Q: What does PBEsol give for SnSi4C5 in P3m1 (+3% uniaxial strain along [11-20])?
A: The conduction-band effective mass is 0.45 mₑ.

Q: What does PBE give for Ni3Co3Pt2 in No. 99 (remark: doubtful: it includes the strain energy of another functional's geometry)?
A: The ΔHf is -0.05 eV per atom.

Task: estimate the PBE result for HgCdZn2Te4 in No. 8.
Answer: directionally averaged hole effective mass (harmonic mean) 0.111 mₑ

Q: What does r2SCAN give for Fe2SrAs2O8 in No. 148?
A: The magnetic moment is 0.61 Bohr magnetons per atom.

Q: What does PBEsol give for Nb2ScKO6 in No. 121?
A: The theoretical density is 5.083 g/cm^3, the mean nearest-neighbour (NN) spacing is 2.098 Å, the lattice parameter a is 5.479 Å, the cell parameter along the c axis is 7.963 Å and the average distance from the Nb site to its 6 nearest neighbors is 2.024 Å.

Task: estimate the WC result for Hf7CN6 in No. 166.
Answer: near-Fermi-level density of states (DOS, window half-width ≈ 0.4 eV) 0.286 states/eV per atom

Task: estimate the r2SCAN result for umangite (Cu3Se2) (biaxially strained by +2% in the (001) plane, cell otherwise fixed).
Answer: near-Fermi-level density of states (DOS, window half-width ≈ 0.2 eV) 0.855 states/eV per atom, E_strain 7.143 meV atom⁻¹ and mean biaxial stress (tension positive) 3.088 GPa

Q: What does HSE06@PBE give for InGa5P4As2 in No. 8?
A: The calculated direct band gap is 1.591 eV.

Task: estimate the PBEsol result for SnVN2F2 in Pm.
Answer: average distance from the Sn site to its 6 nearest neighbors 2.139 Å

Task: estimate the HSE06 result for a 2D form of Ge2Bi2S5.
Answer: ionization potential (IP) 6.14 eV

Task: estimate the PBEsol result for Re2TiTa in No. 10.
Answer: cell volume per atom 15.4 Å3/atom

Q: What does PET-OMAD-S (machine-learned potential) give for Cd2MgSSe2 in No. 44 ((001) in-plane biaxial strain of -3.6%)?
A: The E_strain is 9.461 meV atom⁻¹ and the mean biaxial stress (tension positive) is -1.701 GPa.